With a photodiode's simulation (drift-diffusion, with HSE06's gap and AMSET on r²SCAN's bands), we obtain for Zn2TeS (I-42d) (wavelength: 405, thickness: 500, diameter: 20, bias: 1.2, gap: HSE06, bands: semilocal) a quantum efficiency at 405 nm of 94 % and a saturation current density of 8524.1 A/cm².